Simulation summary

When Zn3HgS3Se in Amm2 is calculated with r²SCAN, the harmonic average of the effective mass of holes over crystal directions is 0.319 m0 and the highest Γ-point phonon frequency of the simulation cell is 321.5 cm^-1.
When HfMnO$_3$ in #148 is calculated with PBEsol+DMFT, the largest persistent d-electron local moment in the paramagnet is 4.846 μB and the highest instantaneous on-site magnetic moment of the d electrons is 4.862 μB.
We ran r²SCAN+rVV10 on Zr3AgAu5Al3 in Imm2 and found that its density of states within about 0.4 eV of the Fermi energy is 0.319 states/eV per atom.
We ran DD-RSH-CAM on AsBa$_2$Cl$_2$SbSr$_2$ in #10 and found that its calculated band gap E$_g$ is 1.97 eV.
We ran GGA-PBEsol on Cd$_2$NbO$_6$Y in #146 and found that its formation energy is -2.31 eV per atom.
When LaNaSSe$_2$Sr in #63 is calculated with GGA-PBEsol, the lowest Γ-point phonon frequency excluding acoustic modes (imaginary reported as negative) is 35.45 cm^-1, the mean electronic dielectric constant ε$_∞$ is 6.243 and the directionally averaged long-wavelength refractive index is 2.499.
We ran LDA (VWN) on Ag3Au2Zn in P4/mmm (on the lattice of Mg3Au2Zn) and found that its density of states within about 0.2 eV of the Fermi energy is 0.274 states/eV per atom.
When CdAs2 in I4122 is calculated with r²SCAN, the volume per atom is 25.4 Å3/atom.